Simulation summary

* amorphous InGaO_x (In/Ga = 1/5), O atom (bonded to 3 Ga at 1.85 to 1.93 Å) (the higher in coupling of 2 such), sample 8, generated by quenching, no defect introduced: LAK on r2SCAN geometries (remark: such values missed their lab check; a learned potential made the glass) C_Q(¹⁷O) 5.48 MHz